Calculated properties

formula & symmetry & functional & result \\
\hline
Ba2Ag2NiO2Se2 & I4/mmm & r2SCAN & current spin polarization along the optimal direction 0.0 %; max. AM spin splitting 0.00 eV; mean altermagnetic band splitting 0.000 eV \\
Co$_2$FeInSe$_4$ & I2$_1$2$_1$2$_1$, No. 24 & r2SCAN & current spin polarization along the optimal direction 61 %; max. AM spin splitting 0.34 eV; mean altermagnetic band splitting 0.063 eV; E(lowest non-altermagnetic order) − E(lowest altermagnetic order) 14.4 meV per magnetic atom \\
ClFeHO & Cmc2$_1$, No. 36 & r2SCAN & current spin polarization along the optimal direction 0.0 %; max. AM spin splitting 0.00 eV; mean altermagnetic band splitting 0.000 eV; E(lowest non-altermagnetic order) − E(lowest altermagnetic order) -0.5 meV per magnetic atom \\
FeRhO4 & I41md & r2SCAN+U & current spin polarization along the optimal direction 0.0 %; max. AM spin splitting 0.00 eV; mean altermagnetic band splitting 0.000 eV; E(lowest non-altermagnetic order) − E(lowest altermagnetic order) -53.9 meV per magnetic atom \\
CaVO2 & Fd-3m & r2SCAN & current spin polarization along the optimal direction 0.0 %; max. AM spin splitting 0.00 eV; mean altermagnetic band splitting 0.000 eV; E(lowest non-altermagnetic order) − E(lowest altermagnetic order) -4.9 meV per magnetic atom \\
La2NiPtO6 & P21/c & r2SCAN+U & current spin polarization along the optimal direction 0.0 %; max. AM spin splitting 0.00 eV; mean altermagnetic band splitting 0.000 eV; E(lowest non-altermagnetic order) − E(lowest altermagnetic order) -7.0 meV per magnetic atom \\
FeTiF7 & Imma & r2SCAN+U & current spin polarization along the optimal direction 0.0 %; max. AM spin splitting 0.00 eV; mean altermagnetic band splitting 0.000 eV; E(lowest non-altermagnetic order) − E(lowest altermagnetic order) -1.1 meV per magnetic atom \\
F$_3$RbV & Pm$\bar{3}$m, No. 221 & r2SCAN+U & current spin polarization along the optimal direction 0.0 %; max. AM spin splitting 0.00 eV; mean altermagnetic band splitting 0.000 eV \\
BO$_3$Ti & C2/c, No. 15 & r2SCAN+U & current spin polarization along the optimal direction 0.0 %; max. AM spin splitting 0.00 eV; mean altermagnetic band splitting 0.000 eV; E(lowest non-altermagnetic order) − E(lowest altermagnetic order) -8.0 meV per magnetic atom \\
Li$_2$Mn$_2$OS$_2$ & I4/mmm, No. 139 & r2SCAN & current spin polarization along the optimal direction 0.0 %; max. AM spin splitting 0.00 eV; mean altermagnetic band splitting 0.000 eV; E(lowest non-altermagnetic order) − E(lowest altermagnetic order) -0.5 meV per magnetic atom \\
K2NiCl5 & P4/mmm & r2SCAN+U+rVV10 & current spin polarization along the optimal direction 0.0 %; max. AM spin splitting 0.00 eV; mean altermagnetic band splitting 0.000 eV \\
CsF$_4$Mn & P4/n, No. 85 & r2SCAN+rVV10 & current spin polarization along the optimal direction 0.0 %; max. AM spin splitting 0.00 eV; mean altermagnetic band splitting 0.000 eV; E(lowest non-altermagnetic order) − E(lowest altermagnetic order) -27.7 meV per magnetic atom \\
FeO & P21/c & r2SCAN+U & current spin polarization along the optimal direction 0.0 %; max. AM spin splitting 0.00 eV; mean altermagnetic band splitting 0.000 eV; E(lowest non-altermagnetic order) − E(lowest altermagnetic order) -24.0 meV per magnetic atom \\
double perovskite Ca$_2$InO$_6$Os & - & r2SCAN & current spin polarization along the optimal direction 0.0 %; max. AM spin splitting 0.00 eV; mean altermagnetic band splitting 0.000 eV; E(lowest non-altermagnetic order) − E(lowest altermagnetic order) -2.1 meV per magnetic atom \\
Cr$_2$O$_4$Pd & I4$_1$/amd, No. 141 & r2SCAN+U & current spin polarization along the optimal direction 0.0 %; max. AM spin splitting 0.00 eV; mean altermagnetic band splitting 0.000 eV; E(lowest non-altermagnetic order) − E(lowest altermagnetic order) -70.3 meV per magnetic atom \\
brownmillerite-type Ca$_2$GaMnO$_5$ & Ima2, No. 46 & r2SCAN+U & current spin polarization along the optimal direction 0.0 %; max. AM spin splitting 0.00 eV; mean altermagnetic band splitting 0.000 eV; E(lowest non-altermagnetic order) − E(lowest altermagnetic order) -11.6 meV per magnetic atom \\